Computed values

Calculations on the etch step (*Si)GeH2(OH) → *Si(OH) + GeH2(g) (GeH2 leaving) on Si(111) surface with each topmost Si atom bonded to one H atom (simulation box with 1.15 nm² in-plane area) with r²SCAN+rVV10 (remark: the saddle covers only part of the step) yield a zero-point correction to the activation barrier of -0.04 eV. With r²SCAN+rVV10, we obtain for the etch step (*O)3Si(OH) + HBr(g) → (*O)3SiBr + H2O(g) (HBr replacing OH) on OH-terminated a-SiO2, 4.1 OH/nm² (initial first coordination shell of one Si: four O neighbors at 1.59, 1.61, 1.64, 1.65 Å, in-plane cell area 1.45 nm²) (remark: one patch of a glass that a learned potential made; one site of one small amorphous model; the surface is metastable, as it has a lower form) a zero-point energy correction to the activation barrier, relative to the adsorbed state of 0.09 eV, a ΔZPE‡ (separated reactants → TS) of 0.13 eV, a zero-point energy contribution to the adsorption energy prior to reaction of 0.05 eV and a ZPE correction to the reaction energy (separated reactants → separated products) of 0.03 eV.